formula & space group & system & functional & remark & result \\
\hline
C15 ZrV2 & Fd-3m & (100) surface & PBEsol & - & work function 3.7 eV \\
AlSiP & P3m1 & - & r²SCAN+rVV10 & - & compression modulus 92 GPa \\
Pb$_2$MoO$_4$ & P2$_1$/c & - & r²SCAN+U & - & shear modulus 14 GPa; modulus of elasticity 38 GPa \\
AlMoO$_4$ & Cmmm & - & r²SCAN+U & - & r2SCAN+U BTE phonon MFP at 50% thermal conductivity accumulation at 300 K 32.5 nm; four-phonon scattering fraction for heat-carrying modes at 300 K from the Boltzmann transport equation with r2SCAN+U 4.7 % \\
tetragonal scheelite bismuth orthovanadate(114) slab & - & - & r2SCAN & perhaps lowered by a distortion & surface energy per unit area 0.5 J/m^2 \\
LiIn$_3$AlSnSb$_3$ & Cm & - & r2SCAN & - & total magnetic moment per atom 0.0 μ_B/atom \\
LiDy$_2$TaO$_6$ & P2$_1$/c & gap: G0W0 & the Bethe-Salpeter equation (on r²SCAN's bands) & - & lowest singlet exciton binding energy from the Bethe–Salpeter equation 1.177 eV; energy separation from S$_1$ to the first bright excitonic state 132 meV; energy spacing from the lowest singlet exciton (S$_1$) to the first nondark one 132 meV; total oscillator strength of the first bright excitonic transition 0.42 per nm³; oscillator strength of the first bright exciton along its strongest polarization direction 1.3 per nm³; ΔE$_{ST}$ 205.8 meV \\
Hf$_2$TaO$_2$N$_3$ & Cmcm & temperature: 300, grain: 20 & Boltzmann equation in PET-MAD, on a structure that the potential relaxed and DFT didn't & - & orientationally averaged κ$_{ph}$ at T = 300 K from the BTE with MLIP force constants 10.45 W m-1 K-1; lattice thermal conductivity along the most conductive direction at 300 K from the Boltzmann transport equation with a machine-learned potential 13.64 W m-1 K-1; Boltzmann-transport lattice thermal conductivity κ$_l$ along the poorest-conducting direction at 300 K from a machine-learned force field 7.31 W m-1 K-1; max/min LTC anisotropy at 300 K (MLIP-BTE) 1.87; κ$_L$,avg (300 K, isotopically pure, BTE, MLIP) 10.48 W m-1 K-1; MLIP-BTE average phonon linewidth normalized by frequency at 300 K 1.90 % \\